First-principles data

r2SCAN+rVV10 predicts that the band of the antisymmetric Hf-O stretch of OH bonded to two Hf (the lower in wavenumber of 2 such; one mode per cell) at the reacting site before the step O-HfCl3* + H2O → O-HfCl2(OH)* + HCl (earlier: HfCl4 binds at O-H and loses Cl as HCl) on amorphous HfO2 with a surface OH density of 6.7 nm⁻² (cell covering 1.2 square nanometres) (remark: one small patch, and a learned potential made the glass) has a bond length averaged over the stretching bonds of 2.122 angstrom and a longitudinal interatomic force constant (Cartesian IFC) of the bond of 8.2 eV/Å².
r2SCAN+rVV10 predicts that a shorted capacitor of polar (Pca21) Hf0.5Zr0.5O2 (111) between Rh(111) electrodes (10 cation planes thick, ordered alloy, fcc Rh strained to fit the film, abrupt single-domain model, polarization counted from cubic fluorite, at the interface that the polarization points away from) (remark: not checked against measurements) has a number of contacts from film Hf to electrode Rh, normalized by interface area of 15.5 per nm², a shortest distance from a film hafnium atom to an electrode rhodium atom of 2.95 angstrom and a mean separation of film Hf and electrode Rh atoms in contact across the interface of 3.39 angstrom.